## C16H11BrO (space group P21/c, monoclinic)
r²SCAN+rVV10 results
orientationally averaged effective hole mass (harmonic average): 4.603 m_e

## O2 Sr1 (space group I4/mmm, tetragonal), external pressure of 3 GPa
DFT (PBEsol) results
CBM effective mass: 0.58 m_e

## Mo1 Se10 Ta4 (space group R3m, rhombohedral)
SG4 results
DOS within ~0.4 eV of EF: 0.531 states/eV per atom

## La3 Lu1 Mg4 (space group P4/mmm, tetragonal)
SevenNet-l3i5 (machine-learned potential) results
C44: 21.73 GPa
Hill-averaged Poisson ratio: 0.374